Computed values

MACE-MPA-0 (machine-learned potential) run on MgAl2TiO6 (P4/mmm) (remark: without LO-TO splitting) finished: top optical phonon = 856 cm-1